Simulation summary

Calculations on densified glassy SiO2 with a single Mo interstitial (net charge 0, mean of the cells) with PBEsol on r²SCAN geometries (remark: not checked against measurements; the glass is a bond-switching model) yield a barrier to migrate 10 Å from its lowest site of 2.22 eV.

With DD-r²SCAN, we obtain for the point defect Re(Al) in α-Al2O3 in R-3c, No. 167 (global-minimum configuration found for each charge state) (remark: the supercell may bias an open shell's anisotropy; not checked against measurements) a lowest principal value of the elastic dipole (positive if it expands the crystal) (charge -1, Fermi level at the valence band top) of 11.0 eV, a middle principal value of the elastic dipole (positive if it expands the crystal) (charge -1, Fermi level at the valence band top) of 21.1 eV and a highest principal value of the elastic dipole (positive if it expands the crystal) (charge -1, Fermi level at the valence band top) of 21.7 eV.